Computed values

| Compound | Symmetry | Case | Theory | Remark | Mean in-plane stress, positive in tension [GPa] |
|---|---|---|---|---|---|
| In2AlN2As | P3m1 | +2% (0001) biaxial strain | r²SCAN | - | 3.582 |
| Co3Pt2 intermetallic | P-3m1 | -1.5% (0001) biaxial strain | GGA-PBEsol | - | -8.979 |
| InGa3N3Sb | Cm | +2.4% (001) biaxial strain | r²SCAN | - | 1.911 |
| barium bismuth bromide (Ba2BiBr) | R-3m | -3% (0001) biaxial strain, out-of-plane dimension fixed | GGA-PBEsol | - | -2.012 |
| PbMgSn3Se2Te3 | Amm2 | +0.5% (001) biaxial strain | GGA-PBEsol | - | 0.669 |
| stannite Cu2CdGeSe4 | - | -1% (001) biaxial strain | GGA-PBEsol | doubtful | -0.614 |
| Ba3Sc4O9 | R-3 | -2% biaxial strain in the (0001) plane | GGA-PBEsol | - | -6.270 |
| La4Pt2Pd2As3P | C2 | -2% (001) biaxial strain | r²SCAN | - | -5.816 |
| HfTiGe2O8 | Imm2 | +1.5% biaxial strain in the (001) plane, other dimensions held | r²SCAN | - | 6.711 |
| barium tin oxide (Ba6SnO8) | Fm-3m | +3% (001) biaxial strain, out-of-plane dimension fixed | r²SCAN | - | 4.637 |
| L12 FePt3 | Pm-3m | +1.6% (001) biaxial strain | LDA | not the ground state | 4.714 |
| indium gallium telluride (In5Ga3Te8) | Pm | +0.5% (001) biaxial strain | GGA-PBEsol | - | 0.478 |
| lithium ytterbium silver antimonide (LiYbAg2Sb2) | P-3m1 | -3% (0001) biaxial strain | r²SCAN | - | -3.737 |
| Ir2Cu3Al3 | P3m1 | +1.5% biaxial strain in the (0001) plane | GGA-PBEsol | doubtful | 5.269 |
| Hf5Os4Co intermetallic | P4/mmm | -3% (001) biaxial strain | GGA-PBEsol | - | -11.07 |
| VMnIrRh intermetallic | Pmmm | +1.5% (001) biaxial strain | r²SCAN | doubtful | 4.478 |
| InBi intermetallic | P4/nmm | -2.4% (100) biaxial strain | GGA-PBEsol | - | -1.071 |
| LiCo2IO6 | R3 | +1.5% (10-10) biaxial strain, out-of-plane dimension fixed | GGA-PBEsol | - | 4.502 |
| Sn6TeSe | Pmm2 | +0.8% (010) biaxial strain | GGA-PBEsol | - | 1.103 |
| MnPt2Al | Cmmm | +3% biaxial strain in the (010) plane, other dimensions held | r²SCAN | not the ground state | 10.36 |
| CaPdBN | P4/nmm | +3% (110) biaxial strain, out-of-plane dimension fixed | r²SCAN | - | 8.374 |
| L21 MnPd2In | - | +1% (001) biaxial strain | r²SCAN | - | 0.606 |
| CaSb | P63/mmc | +4.5% biaxial strain in the (0001) plane, other dimensions held | TPSSh | - | 3.464 |
| In4GaAsSb4 | Imm2 | +0.8% biaxial strain in the (001) plane | GGA-PBEsol | - | 0.467 |